| Formula | Space group | System | Method | Result |
|---|---|---|---|---|
| ordered Ga$_{0.5}$Al$_{0.5}$As | P3m1 | at 1.5 GPa | PBE+D4 | hole mass (harmonic mean over directions) 0.155 m_e |
| magnesium vanadium oxide Mg$_2$VO$_4$ | I4$_1$/amd | - | r2SCAN | largest spin moment on one atom 0.970 μB |